1. PbGe (P63mc), +1.5% biaxial strain in the (11-20) plane: LDA (VWN) density of states within about 0.2 eV of the Fermi level 0.203 states/eV per atom, mean Fermi velocity 4.855 10⁵ m/s
2. VRh3 (Pm-3m), +0.8% uniaxial strain along [001]: DFT (PBEsol) density 11.15 g/cm³, mean distance to the nearest neighbour 2.656 Å, shortest distance from V to its first shell of neighbours 2.656 Å, longest distance from V to its first shell of neighbours 2.670 Å, mean transverse strain -0.234 %
3. rock-salt GaN (Fm-3m), at 10 GPa: DFT (PBEsol) theoretical smallest direct gap 3.299 eV; vs measured: GaN (hexagonal, P63mc) at ambient pressure: band gap = 3.5 eV (0 K)
4. Al6 Ni1 Pt3 (P3m1, trigonal): DFT (PBEsol) volume 15.3 Å³/atom